Computed values

When Si hopping along O-Si⁴⁺-O in amorphous SiO2, model A (around 12: Si-O-Si 123° and 154°) is calculated with PET-MAD (a learned potential), the ΔE of the hop is 1.46 eV. When Se hopping along Si⁰-Si²⁺-O at a Si(001)/SiO2 interface, model B (entry 21: Si-Si 2.35 Å, Si-O-Si 142°) at -1.5% strain is calculated with hybrid DFT (HSE06), the ΔE of the hop is 2.75 eV and the hopping barrier is 3.61 eV. We ran r2SCAN (VASP, on a learned potential's structure, spin orbit: False) on the germanium atom moving along the Si⁰–Si³⁺–O pathway in model A of the interface between (110) silicon and SiO2 (entry 8, with Si–Si distance 2.34 Å and Si–O–Si angle 134°) and found that its ΔE of the hop is -0.240 eV. When Te hopping along Ge(for Si⁰)-Si³⁺-O at a Si(001)/SiO2 interface, model A (entry 25: Si-Si 2.34 Å, Si-O-Si 140°) at -1.5% strain is calculated with hybrid DFT (HSE06), the ΔE of the hop is 0.280 eV. We ran hybrid DFT (HSE06) on the C hop NH (O site) → Si⁴⁺ → O at SiO2/Si(001) (model A, around site 19, Si-O-Si = 144° and 155°) and found that its ΔE of the hop is 1.98 eV. When the P hop via Si³⁺-O-Si⁴⁺ at the Si(110)–SiO2 interface (model A, crossing site 19, ∠Si-O-Si = 143°, ε = +3.5%) is calculated with hybrid DFT (HSE06), the ΔE of the hop is 0.09 eV and the hopping barrier is 0.13 eV. We ran r2SCAN (CP2K, relaxed, mesh: 1) on the Si⁰ → Si³⁺ → O diffusion pathway of B at the Si(110)/SiO2 interface (model E, entry 6, Si–Si = 2.39 Å, Si–O–Si = 125°, charge state +1) and found that its ΔE of the hop is -0.360 eV. We ran r2SCAN (CP2K, relaxed, arrangements: 3, cutoff ry: 1600, force limit: 0.015) on a-SiO2 model B, S migration path Si(4+)-O-Al (Si(4+) replaced by Al, across #2, Si-O-Si 117 deg, strain -2.1%, charge -1) and found that its ΔE of the hop is -0.150 eV. We ran HSE06 (VASP, on relaxed structures, arrangements: 3) on a single H atom moving along the O–Si⁴⁺–O linkage around site 12 (θ(Si–O–Si) = 138°, 133°) at the model B Si(001)–SiO2 interface and found that its ΔE of the hop is -0.270 eV. We ran r2SCAN (VASP, relaxed, arrangements: 3) on As migration along Se–O–Si⁴⁺ (Se on a Si³⁺ site) at the Si(110)/SiO2 interface (model A, across bridge 6, Si–O–Si angle 131°) and found that its ΔE of the hop is -1.01 eV. When the Si⁰–Si²⁺–O diffusion pathway for gallium at the interface between (001) silicon and SiO2 (model A, entry 32: Si–Si = 2.36 Å, Si–O–Si = 142°) is calculated with HSE06 (CP2K, on relaxed structures, spin orbit: False), the ΔE of the hop is -1.47 eV. When S hopping along Si¹⁺-O-Si²⁺ at a Si(001)/SiO2 interface, model A (across 13: Si-O-Si 141°) is calculated with r2SCAN (VASP, relaxed, arrangements: 3), the ΔE of the hop is 0.380 eV. We ran HSE06 (CP2K, on a learned potential's structure, auxiliary basis: admm-tz2p) on the Na jump along the 143° Si(II)–O–Si(II) linkage (no. 15) in Si(001)/SiO2 interface model B with total charge +1 and found that its ΔE of the hop is -0.02 eV. When arsenic migrating along Si⁰-Si¹⁺-O at a thick interface between (001)-oriented silicon and SiO2 (structure G, entry no. 26, 2.33 Å Si-Si bond, 137° Si-O-Si angle) is calculated with PET-MAD (a learned potential), the ΔE of the hop is -0.830 eV. When Sb hopping along O-Si⁴⁺-O in amorphous SiO2 with an oxygen vacancy (around 105: Si-O-Si 144° and 167°) is calculated with HSE06 (VASP, on relaxed structures, arrangements: 3), the ΔE of the hop is -0.620 eV.